Computed values

crystal; space group; method; formation energy from the elements [eV atom⁻¹]
Hg₃CdSTe₃; No. 25; DFT (r2SCAN); -0.29
Ni₄HfMg; No. 216; RPA@r2SCAN; -0.37